DFT results

| crystal | case | theory | remark | result |
|---|---|---|---|---|
| TiN(111), with a full layer of O in the places of the next N, and H on one O in three | reaction Ru(PhEt)(Et-chd) → Ru(PhEt)* + Et-chd (with further changes of bonds; Ru(PhEt)(Et-chd) = (1-ethyl-1,4-cyclohexadiene)(ethylbenzene)ruthenium), 0.93 nm² cell | rev-vdW-DF2//r²SCAN+rVV10 | r2SCAN+rVV10 missed its lab check on barriers; crowded by its periodic images; from a constrained structure, not a true saddle | activation barrier from the adsorbed state 1.33 eV |
| monoclinic HfO2(-111) hydroxylated to 2.3 OH/nm² at terminal sites and 2.3 OH/nm² at bridging sites | reaction C3H9OSi* + H* → C3H10OSi at a full inhibitor layer of (dimethylamino)trimethylsilane (bound by SiMe3(NMe2) + H* → SiC3H9* + C2H7N; 3.1 per nm²), lateral cell area: 1.31 nm² | optB88-vdW//r²SCAN+rVV10 | r2SCAN+rVV10 missed its lab check on layers' densities and losses; a lower path may exist | activation energy 0.93 eV |